Q: What does HSE06 (partly with r2SCAN force constants) + T-matrix and Boltzmann transport give for Mn on the Al site in α-Al2O3 in R-3c (orientation-averaged, defect charge -1, spin moment 5 μ_B, concentration 1·10²⁰ cm⁻³, neglecting scattering by free electrons and holes) (remark: the same calculation in r2SCAN missed its lab check on dopants that give free carriers; the defect's scattering is probably a little low; leaves out scattering by the defect's spin or reorientation)?
A: The κ_L (300 K, defect IFC perturbation only) is 33.8 W/mK.

Q: What does HISS give for an O vacancy in hafnon (HfSiO4) (spin magnetic moments of 0 and 1 μB in charge states 0 and -1, respectively) (remark: one charge is never the lowest (negative U); this method missed its lab check)?
A: The (0/-1) charge transition level above the VBM is 7.19 eV and the (0/-1) charge transition level below the CBM is 1.02 eV.

Task: estimate the r2SCAN ΔSCF result for a Ga atom (neighbours O at 1.81, 1.84 and 1.87 Å; H at 1.58 Å; nearest metal Zn at 2.93 Å; 1.58 Å from the defect) at interstitial H (charge -1; as H on metal; nearest metals Ga at 1.6 Å, Ga at 2.0 Å, Zn at 2.6 Å, Zn at 3.1 Å and In at 3.3 Å) in amorphous In-Ga-Zn oxide (In:Ga:Zn = 2:1:3) (remark: not checked against measurements; a learned potential made the glass; usually not the lowest form at this charge; without the cell's charged background, about 0.2 eV higher per unit of positive charge).
Answer: Ga 2p BE shift vs. mean Ga BE of the defect-free film -0.24 eV

Task: estimate the r2SCAN+rVV10 result for AlMe2Cl adsorbed on bare monoclinic ZrO2(001) (molecularly adsorbed at 0.93 per nm²) (remark: the surface is metastable, as it has a lower form; at best metastable, as a reacted form is lower in r2SCAN+rVV10; a bond of the surface opens).
Answer: adsorption-induced deformation energy of the surface 0.71 eV, molecular deformation energy on adsorption 0.99 eV, adsorbate-slab interaction energy, excluding deformation energies -4.91 eV and adsorption energy contribution from nonlocal vdW correlation -0.40 eV

Task: estimate the DFT-HSE06 result for Pt on Si's site next to Zn on Si's site in diamond cubic Si in Fd-3m (net spin 0 μB at charge 0 and 1 μB at charge -1) (remark: such values missed their lab check).
Answer: PL FWHM (0 K, hole capture, initial charge -1) 0.09 eV

Q: What does LAK on r2SCAN geometries give for an O atom (bonded to 1 In and 2 Ga; 2.65 Å from the defect) at an O vacancy holding two H (charge 0; as two H on metals; the missing O was bonded to 1 In and 2 Ga; nearest metals Ga at 1.8 Å, In at 2.1 Å, Ga at 2.5 Å, Zn at 3.3 Å and Ga at 3.4 Å) in amorphous indium gallium zinc oxide with an atomic ratio of In:Ga:Zn = 2:3:1 (remark: such values missed their lab check; a learned potential made the glass)?
A: The ¹⁷O QCC (C_Q) is 4.69 MHz.

Task: estimate the PBE0-D3(BJ) result for the gas-phase reaction TeCl(OiPr) → TeCl + OiPr (remark: not checked against measurements; spin-orbit coupling is treated only roughly).
Answer: bond dissociation enthalpy at 298 K 215.1 kJ mol⁻¹ and entropy of reaction at 298 K and 1 bar 160 J/(mol K)

Task: estimate the ωB97M-V//ωB97X-D3(BJ) result for the gas-phase ligand exchange Ti(N(CH3)2)2Cl2 + AlH3 → TiH(N(CH3)2)Cl2 + AlH2(N(CH3)2) (remark: not checked against measurements).
Answer: enthalpy change from reactants to products at 298 K 22.0 kJ mol⁻¹, Gibbs free energy of reaction at 100 °C and 1 bar 12.9 kJ mol⁻¹, Gibbs free energy of reaction at 200 °C and 1 bar 9.8 kJ mol⁻¹, Gibbs free energy of reaction at 300 °C and 1 bar 6.5 kJ mol⁻¹ and Gibbs free energy of reaction at 400 °C and 1 bar 3.2 kJ mol⁻¹

Q: What does DFT-PBEsol give for a rutile TiO2 supercell (16 formula units) containing 1 oxygen vacancy and 2 Al substituting for Ti ((101) layer lattice-matched by strain to SnO2, lowest in energy of the arrangements tried, space group P1, parent rutile cell axes, single domain under constant strain at 0 K) (remark: the same calculation in r2SCAN+rVV10 missed its lab check; the rutile cell can't hold a distortion that may lower it; for one orientation of the dopants; the cell is polar, so this may be a frozen ferroelectric's response; r2SCAN+rVV10 missed a lab check of how strain shifts anatase's soft mode; undoped rutile TiO2 comes out much too soft)?
A: The field-induced polarization perpendicular to the film at 1 MV/cm, for the softer field polarity is 7.39 μC/cm2 and the energy-storage density W at 1 MV/cm normal to the film in the softer sense is 3.73 J/cm³.

Q: What does DFT-r2SCAN give for w-ZnO with 4.17% Hf and 4.17% compensating vacancies on the cation sublattice (fully relaxed Zn44Hf2O48 supercell, one special quasi-random structure) (remark: the same calculation in r2SCAN+rVV10 missed its lab check)?
A: The ε_∞,⊥ is 4.22 and the high-frequency dielectric constant parallel to the c axis is 4.29.

Task: estimate the DFT-r2SCAN result for RuAl intermetallic in Pm-3m (compressive loading in the [100] direction, uniaxial stress state).
Answer: transverse strain ε_⊥ orthogonal to [010] and the load under an applied compressive strain of 12% 4.1 %, transverse strain ε_⊥ orthogonal to [010] and the load under an applied compressive strain of 14% 5.0 % and transverse strain ε_⊥ orthogonal to [010] and the load under an applied compressive strain of 16% 6.1 %

Task: estimate the r2SCAN-D4//PBE0-D3(BJ) result for the gas-phase reaction Ge(CH2tBu)Cl3 → GeCl3 + CH2tBu.
Answer: bond dissociation enthalpy at 298 K 288.2 kJ mol⁻¹

Task: estimate the transition-state theory on r2SCAN+rVV10 (no better than guessing on published processes) result for the initial uptake of HfCl4 after the inhibitor (dimethylamino)trimethylsilane (100 Pa; a full layer wherever it stays) on bare Ru(0001) versus amorphous HfO2 with 6.7 OH per nm² (precursor at 10 Pa) (remark: this method missed its lab check on sticking probabilities; first steps on ideal surfaces, not a film's selectivity; one patch of a glass that a learned potential made; the limits are for a further step that takes 1 s or no time; this approach missed its lab check on selectivity; uptake on HfO2 may be too high; uptake on Ru(0001) is rough).
Answer: lower bound on log10(r_uptake on Ru(0001) / r_uptake on HfO2) at 150 °C -6.1, lower bound on log10(r_uptake on Ru(0001) / r_uptake on HfO2) at 250 °C -5.6, upper limit of the log10 uptake-rate ratio Ru(0001)/HfO2 at 150 °C -4.8 and upper limit of the log10 uptake-rate ratio Ru(0001)/HfO2 at 250 °C -2.6

Task: estimate the PBE0-D3(BJ)//ωB97X-D3(BJ) result for the gas-phase ion-pair formation e⁻ + SnCl3(NHtBu) → SnCl3⁻ + NHtBu⁺ (rearranged) + e⁻ (remark: not checked against measurements).
Answer: minimum energy thermochemically required for the reaction at 0 K 3.69 eV

Task: estimate the r2SCAN with HSE06 band edges result for Ru on Cu's site in Cu2O in Pn-3m (remark: such peaks were too low in GaN).
Answer: PL band maximum ħω_max for radiative capture of a CBM electron in charge state +1 0.97 eV

Task: estimate the r2SCAN molecular dynamics result for one impact of a neutral 25 eV H atom on bare monoclinic HfO2(-111) slab (0° off-normal, 0 K slab, initial line of flight 0.80 Å from O (z = 1.2 Å) and 1.59 Å from Hf (z = 1.2 Å), depth z positive into the slab from the outermost host atom) (remark: one trajectory, not a mean).
Answer: distance between the projectile and the closest atom at time 31.6 fs 3.35 Å